Calculated properties

| Compound | Symmetry | Theory | Total DOS at the Fermi energy calculated with SOC [per eV per atom] |
|---|---|---|---|
| EuRuTeO6 | P-31c, No. 163 | r²SCAN | 0.53 |